DFT results

According to DFT-r2SCAN, Ti3CdC2 MAX phase has a density of 5.81 g/cm³, an energy above competing phases of -8 meV/atom, a cohesive energy of 5.84 eV/atom and a states at Fermi level of 0.34 per eV per atom.

At the HSE06 with spin-orbit coupling, on the junction's k-mesh level, inverse spinel magnesium gallate [Imma, #74] shows a calculated band gap of the junction's crystal, with spin-orbit coupling of 4.55 eV.

According to Meep, on r2SCAN, ThRhCd2 [Cmcm, #63] (gap: HSE06) has a mask's difference in best focus between two pitches of 12.8 nm and a contrast of the mask's dense lines of 93.4 %.

At the r2SCAN+rVV10 level, the (100) surface of In4SbS8 [Cm] shows a surface energy of 0.3 J/m².